{"compound": "P-3m1 La2O3(0001) on Pbam Ca2SnO4(010)", "method": "r2SCAN+rVV10 with HSE06 band edges", "hole barrier from La2O3 into Ca2SnO4 [eV]": 0.188, "electron barrier from Ca2SnO4 into La2O3 [eV]": 0.987}
{"compound": "F-43m BeTe(110) on Pnma Sb2Se3(100), fit 2", "method": "r2SCAN+rVV10 with HSE06 band edges", "hole barrier from BeTe into Sb2Se3 [eV]": 0.233, "electron barrier from Sb2Se3 into BeTe [eV]": 1.28}
{"compound": "Cu2GeSe3(010) with a K2O(110) overlayer, fit 2", "method": "r2SCAN+rVV10 with HSE06 band edges", "hole barrier from K2O into Cu2GeSe3 [eV]": -0.694, "electron barrier from Cu2GeSe3 into K2O [eV]": 2.04}
{"compound": "BaSrTi2O6(110) [perovskite (100)] with a RbF(100) overlayer", "method": "r2SCAN+rVV10 with HSE06 band edges", "hole barrier from RbF into BaSrTi2O6 [eV]": -2.63, "electron barrier from BaSrTi2O6 into RbF [eV]": 1.80}